Calculations on Hf2IrCo3 (R-3m) with HISS yield a calculated band gap of 0.0 eV. With r2SCAN meta-GGA, we obtain for Ba2SrRe2O8 (R-3m, No. 166) (remark: not the ground state) a hole mass (harmonic mean over directions) of 2.048 m_e and a highest zone-centre vibration of the computed cell of 864.4 cm⁻¹. Calculations on CuSiSbS (R3m, No. 160) with PET-OMAD-S (machine-learned potential) (remark: without LO-TO splitting) yield a highest zone-center phonon of 528 cm-1. As measured, unstrained Cu2O (Pn-3m) has a band gap of 2.0 eV (0 K). Calculations on cuprite (cuprous oxide) (uniaxial strain ∥ [111]: +0.75%) with r2SCAN meta-GGA yield a calculated smallest direct gap of 0.781 eV.